First-principles data

Pb4Mg3S3Se4 (Cm, #8), arsenic on the selenium site (site 4 of 4), sublattice concentration 1/12
functional: r2SCAN+rVV10
remark: doubtful: the moment doesn't fit the electron count, so bands are partly filled on this k-mesh
total spin magnetic moment of the cell: 0.556 μ_B
maximum site-projected spin moment: 0.121 μ_B

ZnP2 (Pna21), Sn substituting for P (site 1 of 2), 1 in 16
functional: r2SCAN+rVV10
remark: doubtful
total spin magnetic moment of the cell: 0.111 μ_B
maximum site-projected spin moment: 0.018 μ_B